Task: estimate the PBEsol ΔSCF on r²SCAN geometries result for Y replacing Sn adjacent to a Sn monovacancy in romarchite (SnO) (charge -1, atom: Sn with 3 O at 2.11 to 2.18 Å, 2.2 Å from the defect) (remark: such values missed their lab check, which had only other elements).
Answer: core-level Sn 3d binding-energy shift (relative to the perfect crystal) -0.27 eV